| formula | symmetry | case | theory | rigidity modulus [GPa] | elastic modulus [GPa] |
|---|---|---|---|---|---|
| ZrFe2P2 | No. 139 | - | DFT (r2SCAN) | 134 | 330 |
| NaSnN | P63mc | - | r²SCAN+rVV10 | 26 | 69 |
| NaEuS2 | R-3m | - | DFT (r2SCAN) | 26 | 65 |
| ScPt5Ge | No. 123 | - | DFT (r2SCAN) | 85.6 | 226 |
| Ni8Zn3Ga3Sn2 | No. 221 | no spin | DFT (r2SCAN) | 43 | 118 |
| LaAu2 | No. 191 | - | DFT (PBE) | 14 | 41 |
| B2 LaMg | No. 221 | - | DFT (r2SCAN) | 21 | 53 |
| TiVF6 | P-1 | - | r²SCAN+U | 30.1 | 57.4 |
| TlF3 | No. 62 | - | r²SCAN+rVV10 | 37 | 98 |
| Ni6CuBe2 | No. 71 | - | DFT (r2SCAN) | 69 | 187 |
| U2Si | No. 191 | - | DFT (r2SCAN) | 37 | 102 |
| TaNi6In | No. 123 | - | DFT (r2SCAN) | 100 | 258 |
| ScRh6Si3P | No. 187 | - | DFT (r2SCAN) | 95 | 249 |
| NaCl-type NpTe | - | - | r²SCAN+rVV10 | 31 | 80 |
| TaNbCN | No. 160 | - | DFT (r2SCAN) | 174.7 | 442 |
| MoPO4 | Cmcm | - | r²SCAN+U | 59 | 151 |
| ZrVSi | No. 139 | - | DFT (PBE) | 68 | 179 |
| KAgSe | No. 62 | - | r²SCAN+rVV10 | 20.4 | 52.7 |
| CeFe4As12 | Im-3 | no spin | DFT (r2SCAN) | 104 | 247 |
| RbLiSb2O6 | P-1 | - | r²SCAN+rVV10 | 43 | 110 |
| Sc2Ti3B4N3 | P-3m1 | - | DFT (PBE) | 208 | 483 |
| K3Au3Bi2 | R-3m | - | r²SCAN+rVV10 | 12 | 31 |
| GdTa2Ge | No. 63 | - | DFT (r2SCAN) | 47 | 124 |
| GdPdTl | No. 189 | - | DFT (r2SCAN) | 30 | 82 |
| AgCrS2 | No. 160 | - | DFT (r2SCAN) | 32 | 86 |
| rocksalt GdTe | - | - | DFT (r2SCAN) | 24.2 | 64 |
| FeBe4Al | No. 216 | no spin | DFT (r2SCAN) | 145 | 334 |
| YbHBr | No. 129 | - | DFT (r2SCAN) | 17.9 | 43 |
| ArC6 | Im-3m | - | DFT (PBE) | 364 | 777 |
| W2MnB6 | No. 63 | - | DFT (PBE) | 228.6 | 541 |
| CsAuCl2 | No. 205 | - | DFT (r2SCAN) | 2 | 5 |
| CaLa3Co3C3 | Amm2 | - | DFT (r2SCAN) | 33 | 86 |